DFT results

Calculations on the reaction TaCp(NH)(CO)* → TaCpN(CO)* + H* on N-terminated ε-TaN(10-11) with optB88-vdW//rev-vdW-DF2 (remark: the same calculation in rev-vdW-DF2 missed its lab check) yield a barrier height from the adsorbed reactant to the transition state of 1.24 eV.